DFT results

We ran the relaxation of a second structure type (r2SCAN) on half-Heusler NbCoSb in F-43m and found that its calculated Kohn–Sham gap of the ZrBeSi-type polymorph relative to the original structure is 0.00 eV and its relative volume change on going to the ZrBeSi-type phase is -6.4 %. We ran r2SCAN on Co2TaGa in Fm-3m and found that its volumetric mass density is 11.87 g/cm3, its energy above the convex hull of competing phases is -112 meV/atom, its atomisation energy per atom is 5.40 eV per atom and its DOS(E_F) is 0.18 per eV per atom. When the (110) surface of Zr3WN6 in Cmc21 is calculated with r2SCAN, the VBM depth below vacuum is 5.43 eV. When the (110) MoZn₇ surface in Fm-3m is calculated with r2SCAN, the vacuum work function is 4.27 eV. When Ti₂V₃C₄ in C2/m is calculated with r2SCAN, the average volume per atom is 10.4 Å³/atom. When Gd4SnSe3 in R-3m is calculated with HSE06, the calculated band gap E_g is 0.00 eV. We ran HSE06+D3 on AgBSe₂ in I-42d and found that its formation energy from the elements is -0.15 eV per atom. When Zn2Mo3O8 in P63mc is calculated with r2SCAN+U, the shear modulus μ is 75 GPa and the elastic modulus is 200 GPa. When the (101) Tl₃HoS₃ surface in P2₁/m is calculated with r2SCAN+rVV10, the surface energy γ is 0.27 J/m². We ran r2SCAN on CeNi6Zn6 in Immm and found that its formation energy from the elements is -0.26 eV per atom. We ran r2SCAN on the (01-15) Li₂MnV₃O₈ surface in R3 (remark: perhaps lowered by a distortion) and found that its surface energy γ is 0.91 J/m². We ran r2SCAN on InF₃ (indium(III) fluoride) in R-3c and found that its magnetization M is 0.00 μB/atom.